Calculated properties

Calculations on Ga substituting for Si in Ti10Ge3Si3 [P-62m] (1 in 6) with HSE yield a ΔE_sub of 0.9 eV. With HSE, we obtain for Sr substituting for Ca in CaCuIn2 [Cmcm] (1 in 8) a ΔE_sub of 0.1 eV. Calculations on Pt substituting for Fe (14-fold site) in Fe4Al3B2 [P4/mmm] (1 in 16) with BLYP (remark: doubtful: it includes the strain energy of another functional's geometry) yield a ΔE_sub of -0.1 eV. Calculations on N substituting for As (site 3 of 8) in In5Al3As8 [R3m] (1 in 24) with GGA-PBEsol (remark: doubtful: it relaxed to a cell whose proportions differ from the given one's by over 8%) yield a ΔE_sub of 0.9 eV. Calculations on indium on the zinc site in Zn2SiO4 phase II (1/12 substitution) with GGA-PBEsol yield a ΔE_sub of 1.6 eV. With optB86b-vdW, we obtain for Bi substituting for Sb in HgSbAs [P3m1] (1 in 9) (remark: doubtful: it includes the strain energy of another functional's geometry) a ΔE_sub of 0.0 eV. Calculations on tin on the zinc site (site 2 of 2) in 4H-ZnS (1/16 substitution) with DFT-LDA (remark: doubtful: it includes the strain energy of another functional's geometry) yield a ΔE_sub of 2.4 eV. Calculations on gallium on the silicon site in Ge5Si [P31m, No. 157] (1/6 substitution) with DFT-LDA (remark: doubtful: it includes the strain energy of another functional's geometry) yield a ΔE_sub of -0.1 eV. With r²SCAN+SOC, we obtain for germanium on the antimony site in ScPd6Sb [P4/mmm, No. 123] (1/4 substitution) (remark: doubtful: it includes the strain energy of another functional's geometry) a ΔE_sub of 0.2 eV. With PET-MAD-S 1.6 (machine-learned potential), we obtain for cadmium on the aluminum site in Pt3Al [Pm-3m, No. 221] (1/8 substitution) a ΔE_sub of 1.9 eV. Calculations on K substituting for Ca in CaScAuSe3 [P21/m] (1 in 4) with vdW-DF-cx (remark: doubtful: it includes the strain energy of another functional's geometry) yield a ΔE_sub of 2.3 eV. Calculations on C substituting for Si in B20 NiSi [P213] (1 in 16) with SG4 yield a ΔE_sub of 4.0 eV. Calculations on lead on the aluminum site in BaPd2Al [R-3m, No. 166] (1/8 substitution) with DFT-LDA (remark: doubtful: it includes the strain energy of another functional's geometry) yield a ΔE_sub of 1.2 eV. With rVV10, we obtain for bromine on the selenium site (site 1 of 4) in 4Ha-TaSe2 (1/24 substitution) a ΔE_sub of -0.5 eV. With GGA-PBEsol, we obtain for chlorine on the selenium site in Nb5Se4 [I4/m, No. 87] (1/12 substitution) a ΔE_sub of 1.2 eV. Calculations on cadmium on the gallium site (site 4 of 4) in Ga8P7As [Fmm2, No. 42] (1/24 substitution) with GGA-PBEsol (remark: doubtful) yield a ΔE_sub of 1.3 eV. With HSE, we obtain for As substituting for S (site 1 of 3) in Pt4S4SeTe3 [Cm] (1 in 12) (remark: doubtful: it includes the strain energy of another functional's geometry) a ΔE_sub of -0.1 eV. Calculations on silicon on the gallium site in GaI2 [C2/m, No. 12] (1/8 substitution) with rVV10 (remark: doubtful) yield a ΔE_sub of 1.2 eV. With r²SCAN+D3(BJ)-ATM, we obtain for palladium on the silicon site in TaSi2 [P3212, No. 153] (1/18 substitution) a ΔE_sub of 1.0 eV. Calculations on tantalum on the titanium site (3-fold site) in Ti8C5 [R-3m, No. 166] (1/16 substitution) with r²SCAN yield a ΔE_sub of 0.3 eV. With PET-OMat-S (machine-learned potential), we obtain for titanium on the niobium site (site 2 of 2) in Zr3Nb2MoN6 [P3m1, No. 156] (1/8 substitution) a ΔE_sub of -1.1 eV. With r²SCAN, we obtain for Mn substituting for Si in wadsleyite (Mg2SiO4) [Imma] (1 in 8) a ΔE_sub of 4.5 eV. Calculations on cadmium on the gallium site (site 2 of 2) in hexagonal Ga2S3 (1/12 substitution) with DFT-LDA (remark: doubtful: it includes the strain energy of another functional's geometry) yield a ΔE_sub of 1.4 eV. Calculations on germanium on the carbon site in Zr4CN3 [P4/mmm, No. 123] (1/4 substitution) with SevenNet-0 (machine-learned potential) yield a ΔE_sub of 3.7 eV.